Q: What does LAK on r2SCAN geometries give for a Zn atom (bonded to 4 O; 3.35 Å from the defect) at interstitial H (charge +1; as a hydroxyl; nearest metals In at 2.5 Å, In at 2.5 Å, In at 2.7 Å, Zn at 3.0 Å and In at 3.3 Å) in amorphous oxide with a metal composition of In:Ga:Zn = 2:1:2 (remark: such values missed their lab check; a learned potential made the glass)?
A: The ⁶⁷Zn quadrupolar coupling constant C_Q is 18.0 MHz.

Task: estimate the LAK on r2SCAN geometries result for a Zn atom (bonded to 4 O at 1.88 to 2.10 Å) (the higher in coupling of 2 such) in a-Ga-Zn-O (cation ratio Ga:Zn = 1:5) (quenched sample no. 5, free of defects) (remark: such values missed their lab check; a learned potential made the glass; the sign means little, as η is near 1).
Answer: ⁶⁷Zn quadrupolar coupling constant C_Q 24.6 MHz

Task: estimate the LAK on r2SCAN geometries result for a Zn atom (bonded to 3 O; to 4 O without the defect; 1.78 Å from the defect) at an O vacancy (charge 0; the missing O was bonded to 1 Ga and 3 Zn; nearest metals Zn at 1.6 Å, Ga at 1.6 Å, Zn at 1.8 Å, Ga at 3.0 Å and Zn at 3.0 Å) in a-Ga-Zn-O (cation ratio Ga:Zn = 1:1) (remark: such values missed their lab check; a learned potential made the glass).
Answer: ⁶⁷Zn quadrupolar coupling constant C_Q 26.9 MHz

Q: What does HSE06 on r2SCAN geometries give for a Zn atom (bonded to 4 O; 2.10 Å from the defect) at an O vacancy (charge +2; the missing O was bonded to 2 In and 1 Zn; nearest metals Zn at 2.1 Å, In at 2.4 Å, In at 2.8 Å, Zn at 3.1 Å and Zn at 3.1 Å) in amorphous In-Ga-Zn oxide (In:Ga:Zn = 2:1:3) (remark: such values missed their lab check; a learned potential made the glass; includes a lasting rearrangement of the glass)?
A: The ⁶⁷Zn quadrupolar coupling constant C_Q is -14.5 MHz.

Task: estimate the r2SCAN with semicore states result for a Zn atom (bonded to 4 O at 1.92 to 2.02 Å) (the higher in coupling of 2 such) in a-In-Zn-O (cation ratio In:Zn = 1:3) (quenched sample no. 6, free of defects) (remark: such values missed their lab check; a learned potential made the glass; the sign means little, as η is near 1).
Answer: ⁶⁷Zn quadrupolar coupling constant C_Q 12.0 MHz

Q: What does HSE06 on r2SCAN geometries give for a Zn atom (bonded to 4 O; 3.67 Å from the defect) at an O vacancy holding two H (charge 0; as two H on metals; the missing O was bonded to 3 In and 1 Zn; nearest metals In at 2.0 Å, In at 2.1 Å, In at 2.4 Å, Zn at 2.7 Å and In at 3.3 Å) in a-In-Zn-O (cation ratio In:Zn = 2:1) (remark: such values missed their lab check; a learned potential made the glass)?
A: The ⁶⁷Zn quadrupolar coupling constant C_Q is 23.9 MHz.

Q: What does LAK on r2SCAN geometries give for a Zn atom (bonded to 4 O; 2.79 Å from the defect) at an O vacancy (charge 0; the missing O was bonded to 1 In and 2 Ga; nearest metals Ga at 1.6 Å, In at 1.9 Å, Ga at 2.4 Å, Zn at 2.8 Å and In at 3.6 Å) in amorphous oxide with a metal composition of In:Ga:Zn = 1:2:1 (remark: such values missed their lab check; a learned potential made the glass)?
A: The ⁶⁷Zn quadrupolar coupling constant C_Q is 14.7 MHz.

Q: What does LAK on r2SCAN geometries give for a Zn atom (bonded to 4 O and 1 H; to 4 O without the defect; 1.75 Å from the defect) at an O vacancy with one H 4.8 Å away (charge -1; as H on metal; the missing O was bonded to 1 In and 2 Zn; the metals nearest to the vacant site are In at 1.4 Å, Zn at 2.0 Å, Zn at 2.5 Å, Zn at 3.1 Å and Zn at 3.3 Å) in amorphous oxide with a metal composition of In:Ga:Zn = 1:1:2 (remark: such values missed their lab check; a learned potential made the glass; metals trap two of the electrons, and in HSE06 such forms are almost never as stable as charge +1)?
A: The ⁶⁷Zn quadrupolar coupling constant C_Q is -16.2 MHz.

Task: estimate the HSE06 on r2SCAN geometries result for a Zn atom (bonded to 4 O; 3.56 Å from the defect) at an O vacancy holding one H (charge +1; as H on metal; the missing O was bonded to 4 Zn; nearest metals Zn at 1.9 Å, Zn at 2.0 Å, Zn at 2.2 Å, Zn at 2.3 Å and Zn at 2.7 Å) in a-In-Zn-O (cation ratio In:Zn = 1:5) (remark: such values missed their lab check; a learned potential made the glass).
Answer: ⁶⁷Zn quadrupolar coupling constant C_Q 17.3 MHz

Q: What does r2SCAN give for a Zn atom (with a share of the trapped electrons; neighbours O at 1.99, 2.00 and 2.44 Å; nearest metal Zn at 2.41 Å; 1.46 Å from the defect) at an O vacancy with one H 2.9 Å away (charge -1; as H on metal; the missing O was bonded to 1 In and 3 Zn; the metals nearest to the vacant site are Zn at 1.5 Å, Zn at 1.6 Å, Zn at 1.9 Å, In at 2.7 Å and In at 2.9 Å) in a-In-Zn-O (cation ratio In:Zn = 1:2) (remark: such values missed their lab check; a learned potential made the glass; metals trap two of the electrons, and in HSE06 such forms are almost never as stable as charge +1)?
A: The ⁶⁷Zn quadrupolar coupling constant C_Q is 31.1 MHz and the EFG asymmetry parameter η is 0.67.

Q: What does LAK on r2SCAN geometries give for a Zn atom (bonded to 4 O; 3.05 Å from the defect) at an O vacancy with one H 4.0 Å away (charge -1; as H on metal; the missing O was bonded to 2 In and 2 Zn; the metals nearest to the vacant site are In at 1.3 Å, In at 1.7 Å, In at 2.8 Å, Zn at 3.8 Å and Ga at 3.8 Å) in amorphous In-Ga-Zn oxide (In:Ga:Zn = 3:1:2) (remark: such values missed their lab check; a learned potential made the glass; metals trap two of the electrons, and in HSE06 such forms are almost never as stable as charge +1)?
A: The ⁶⁷Zn quadrupolar coupling constant C_Q is 16.2 MHz.

Q: What does r2SCAN give for a Zn atom (bonded to 3 O; to 4 O without the defect; 2.47 Å from the defect) at an O vacancy holding one H (charge +1; as H on metal; the missing O was bonded to 1 Ga and 3 Zn; nearest metals Zn at 1.7 Å, Zn at 2.3 Å, Zn at 2.5 Å, Zn at 2.6 Å and Ga at 3.3 Å) in a-Ga-Zn-O (cation ratio Ga:Zn = 1:2) (remark: such values missed their lab check; a learned potential made the glass; includes a lasting rearrangement of the glass)?
A: The ⁶⁷Zn quadrupolar coupling constant C_Q is 48.0 MHz and the EFG asymmetry parameter η is 0.72.

Task: estimate the r2SCAN result for a Zn atom (with a share of the trapped electrons; neighbours O at 1.97, 2.08 and 2.12 Å; nearest metal In at 2.59 Å; 4.32 Å from the defect) at interstitial H (charge -1; as a hydroxyl; nearest metals Zn at 2.4 Å, Zn at 2.4 Å, Ga at 2.6 Å, In at 2.7 Å and Ga at 3.0 Å) in amorphous In-Ga-Zn oxide (In:Ga:Zn = 1:3:6) (remark: such values missed their lab check; a learned potential made the glass; metals trap two of the electrons, and in HSE06 such forms are almost never as stable as charge +1; includes a lasting rearrangement of the glass).
Answer: ⁶⁷Zn quadrupolar coupling constant C_Q 24.8 MHz and EFG asymmetry parameter η 0.54

Task: estimate the r2SCAN with semicore states result for a Zn atom (bonded to 4 O at 1.94 to 2.09 Å) in amorphous In-Ga-Zn oxide (In:Ga:Zn = 10:1:1) (defect-free, quenched sample 7) (remark: such values missed their lab check; a learned potential made the glass).
Answer: ⁶⁷Zn quadrupolar coupling constant C_Q -19.1 MHz

Q: What does r2SCAN give for a Zn atom (bonded to 4 O; 3.98 Å from the defect) at an O vacancy with one H 2.9 Å away (charge -1; as H on metal; the missing O was bonded to 3 In and 1 Zn; the metals nearest to the vacant site are In at 1.9 Å, In at 2.1 Å, Zn at 2.2 Å, In at 2.2 Å and In at 3.6 Å) in amorphous oxide with a metal composition of In:Ga:Zn = 4:1:1 (remark: such values missed their lab check; a learned potential made the glass; it may ionize in a larger cell; metals trap two of the electrons, and in HSE06 such forms are almost never as stable as charge +1)?
A: The ⁶⁷Zn quadrupolar coupling constant C_Q is -15.7 MHz and the EFG asymmetry parameter η is 0.56.

Task: estimate the r2SCAN result for a Zn atom (bonded to 4 O; 3.40 Å from the defect) at an O vacancy (charge +2; the missing O was bonded to 1 In and 2 Zn; nearest metals Zn at 2.0 Å, In at 2.1 Å, Zn at 2.4 Å, Zn at 3.4 Å and Zn at 3.4 Å) in amorphous In-Zn oxide (In:Zn = 1:1) (remark: such values missed their lab check; a learned potential made the glass; includes a lasting rearrangement of the glass).
Answer: ⁶⁷Zn quadrupolar coupling constant C_Q 23.2 MHz and EFG asymmetry parameter η 0.26